DFT results

Ta4CTe5 (C2/m) by r²SCAN -> states at the Fermi level per eV per atom of its element (Ta 5d) 0.55, states at the Fermi level per eV per atom of its element (C 2p) 0.036, states at the Fermi level per eV per atom of its element (Te 5s) 0.007, states at the Fermi level per eV per atom of its element (Te 5p) 0.16
Ga4Pt3Sr (P4/mmm) by r²SCAN -> states at the Fermi level per eV per atom of its element (Sr 4d) 0.45, states at the Fermi level per eV per atom of its element (Pt 5d) 0.25, states at the Fermi level per eV per atom of its element (Ga 4s) 0.065, states at the Fermi level per eV per atom of its element (Ga 4p) 0.36
Ca3NiZn (C2/m) by r²SCAN -> states at the Fermi level per eV per atom of its element (Ca 3d) 0.53, states at the Fermi level per eV per atom of its element (Ni 3d) 0.36, states at the Fermi level per eV per atom of its element (Zn 3d) 0.007
ZnFe2 (P-3m1) by r²SCAN -> states at the Fermi level per eV per atom of its element (Fe 3d) 0.59, states at the Fermi level per eV per atom of its element (Zn 3d) 0.018
AlHf4N2 (Cmcm) by r²SCAN -> states at the Fermi level per eV per atom of its element (Hf 5d) 0.50, states at the Fermi level per eV per atom of its element (Al 3p) 0.13, states at the Fermi level per eV per atom of its element (N 2p) 0.071
TaAlB4 (Immm) by r²SCAN -> states at the Fermi level per eV per atom of its element (Ta 5d) 0.49, states at the Fermi level per eV per atom of its element (Al 3p) 0.054, states at the Fermi level per eV per atom of its element (B 2p) 0.073
AgMg5 (P-62m) by r²SCAN -> states at the Fermi level per eV per atom of its element (Ag 4d) 0.017
RuNiYP2 (I-4m2) by r²SCAN -> states at the Fermi level per eV per atom of its element (Y 4d) 0.53, states at the Fermi level per eV per atom of its element (Ni 3d) 0.57, states at the Fermi level per eV per atom of its element (Ru 4d) 0.87, states at the Fermi level per eV per atom of its element (P 3p) 0.25
Ga3AgPd4Sr2 (P-4m2) by r²SCAN -> states at the Fermi level per eV per atom of its element (Sr 4d) 0.42, states at the Fermi level per eV per atom of its element (Pd 4d) 0.25, states at the Fermi level per eV per atom of its element (Ag 4d) 0.058, states at the Fermi level per eV per atom of its element (Ga 4s) 0.073, states at the Fermi level per eV per atom of its element (Ga 4p) 0.65
Pd6Co2Fe (C2/m) by r²SCAN -> states at the Fermi level per eV per atom of its element (Fe 3d) 0.44, states at the Fermi level per eV per atom of its element (Co 3d) 0.79, states at the Fermi level per eV per atom of its element (Pd 4d) 0.44
Zn9Cu4Y11 (Cmmm) by r²SCAN -> states at the Fermi level per eV per atom of its element (Y 4d) 0.99, states at the Fermi level per eV per atom of its element (Cu 3d) 0.068, states at the Fermi level per eV per atom of its element (Zn 3d) 0.012
SnIn3Au (C2/m) by r²SCAN -> states at the Fermi level per eV per atom of its element (Au 5d) 0.064, states at the Fermi level per eV per atom of its element (In 5s) 0.10, states at the Fermi level per eV per atom of its element (In 5p) 0.34, states at the Fermi level per eV per atom of its element (Sn 5s) 0.077, states at the Fermi level per eV per atom of its element (Sn 5p) 0.49
MoTa4S10 (Cm) by r2SCAN+rVV10 -> states at the Fermi level per eV per atom of its element (Ta 5d) 0.53, states at the Fermi level per eV per atom of its element (Mo 4d) 0.38, states at the Fermi level per eV per atom of its element (S 3p) 0.076
Sn3CoTi5 (P6_3/mcm) by r²SCAN -> states at the Fermi level per eV per atom of its element (Ti 3d) 1.11, states at the Fermi level per eV per atom of its element (Co 3d) 0.70, states at the Fermi level per eV per atom of its element (Sn 5s) 0.009, states at the Fermi level per eV per atom of its element (Sn 5p) 0.12
Sr2CaPd8Pt (R-3m) by r²SCAN -> states at the Fermi level per eV per atom of its element (Sr 4d) 0.13, states at the Fermi level per eV per atom of its element (Ca 3d) 0.13, states at the Fermi level per eV per atom of its element (Pd 4d) 0.83, states at the Fermi level per eV per atom of its element (Pt 5d) 0.97
Re2MnK3O9 (P-3m1) by r2SCAN+U -> states at the Fermi level per eV per atom of its element (Mn 3d) 0.055, states at the Fermi level per eV per atom of its element (Re 5d) 0.67, states at the Fermi level per eV per atom of its element (O 2p) 0.11
CuNi8Ca3 (R-3m) by r²SCAN -> states at the Fermi level per eV per atom of its element (Ca 3d) 0.15, states at the Fermi level per eV per atom of its element (Ni 3d) 0.76, states at the Fermi level per eV per atom of its element (Cu 3d) 0.11
Zn2NiV (P4mm) by r²SCAN -> states at the Fermi level per eV per atom of its element (V 3d) 0.90, states at the Fermi level per eV per atom of its element (Ni 3d) 0.33, states at the Fermi level per eV per atom of its element (Zn 3d) 0.007
ZnIrTi (P-3m1) by r²SCAN -> states at the Fermi level per eV per atom of its element (Ti 3d) 0.28, states at the Fermi level per eV per atom of its element (Ir 5d) 0.23, states at the Fermi level per eV per atom of its element (Zn 3d) 0.004
Cd2EuSb2 (P-3m1) by r2SCAN+rVV10 -> states at the Fermi level per eV per atom of its element (Eu 5d) 0.037, states at the Fermi level per eV per atom of its element (Eu 4f) 0.12, states at the Fermi level per eV per atom of its element (Cd 4d) 0.001, states at the Fermi level per eV per atom of its element (Sb 5s) 0.006, states at the Fermi level per eV per atom of its element (Sb 5p) 0.038
Rh2TiMg (P4/mmm) by r²SCAN -> states at the Fermi level per eV per atom of its element (Ti 3d) 0.26, states at the Fermi level per eV per atom of its element (Rh 4d) 0.19
Ga3Nb2Hf3 (P6_3/mcm) by r²SCAN -> states at the Fermi level per eV per atom of its element (Hf 5d) 0.31, states at the Fermi level per eV per atom of its element (Nb 4d) 0.66, states at the Fermi level per eV per atom of its element (Ga 4s) 0.006, states at the Fermi level per eV per atom of its element (Ga 4p) 0.18
GaIn3Rh4 (P4/mmm) by r²SCAN -> states at the Fermi level per eV per atom of its element (Rh 4d) 0.37, states at the Fermi level per eV per atom of its element (In 5s) 0.018, states at the Fermi level per eV per atom of its element (In 5p) 0.15, states at the Fermi level per eV per atom of its element (Ga 4s) 0.020, states at the Fermi level per eV per atom of its element (Ga 4p) 0.13
SnSc2Te (I4_1/amd) by r2SCAN+rVV10 -> states at the Fermi level per eV per atom of its element (Sc 3d) 0.24, states at the Fermi level per eV per atom of its element (Sn 5s) 0.001, states at the Fermi level per eV per atom of its element (Sn 5p) 0.16, states at the Fermi level per eV per atom of its element (Te 5s) 0.001, states at the Fermi level per eV per atom of its element (Te 5p) 0.052
Zr5Ga3S (P63/mcm) by r²SCAN -> states at the Fermi level per eV per atom of its element (Zr 4d) 0.91, states at the Fermi level per eV per atom of its element (Ga 4s) 0.005, states at the Fermi level per eV per atom of its element (Ga 4p) 0.17, states at the Fermi level per eV per atom of its element (S 3p) 0.076
Ba2Au3Al4Sn (P-4m2) by r²SCAN -> states at the Fermi level per eV per atom of its element (Ba 5d) 0.65, states at the Fermi level per eV per atom of its element (Au 5d) 0.088, states at the Fermi level per eV per atom of its element (Al 3p) 0.51, states at the Fermi level per eV per atom of its element (Sn 5s) 0.054, states at the Fermi level per eV per atom of its element (Sn 5p) 0.29
WNb2Ta (P4/mmm) by r²SCAN -> states at the Fermi level per eV per atom of its element (Ta 5d) 1.01, states at the Fermi level per eV per atom of its element (Nb 4d) 0.90, states at the Fermi level per eV per atom of its element (W 5d) 0.85
Zn4Au2Zr3 (C2/m) by r²SCAN -> states at the Fermi level per eV per atom of its element (Zr 4d) 1.01, states at the Fermi level per eV per atom of its element (Au 5d) 0.089, states at the Fermi level per eV per atom of its element (Zn 3d) 0.014
Pt10LaBa (Pmmm) by r²SCAN -> states at the Fermi level per eV per atom of its element (Ba 5d) 0.12, states at the Fermi level per eV per atom of its element (La 5d) 0.16, states at the Fermi level per eV per atom of its element (La 4f) 0.050, states at the Fermi level per eV per atom of its element (Pt 5d) 0.64
HgNa6F12 (R-3) by r²SCAN -> states at the Fermi level per eV per atom of its element (Hg 5d) 0.37, states at the Fermi level per eV per atom of its element (F 2p) 0.74
AgPSe3 (P21/c) by r2SCAN+rVV10 -> states at the Fermi level per eV per atom of its element (Ag 4d) 0.12, states at the Fermi level per eV per atom of its element (P 3p) 0.017, states at the Fermi level per eV per atom of its element (Se 4p) 0.26
V2FeNi6 (C2/m) by r²SCAN -> states at the Fermi level per eV per atom of its element (V 3d) 0.93, states at the Fermi level per eV per atom of its element (Fe 3d) 0.62, states at the Fermi level per eV per atom of its element (Ni 3d) 0.67